## Ba4Mo6O19 [I23, no. 197]
DFT (r2SCAN) results
volume: 14.7 Å³/atom

## Ir3B2 [R-3c, no. 167]
DFT (r2SCAN) results
volume: 11.7 Å³/atom

## Mg2Ga2(CN2)5 [C2/m, no. 12]
r2SCANh results
volume: 11.1 Å³/atom

## Ga2TeSeCl2 [P21, no. 4]
DFT (r2SCAN) results
volume: 28.4 Å³/atom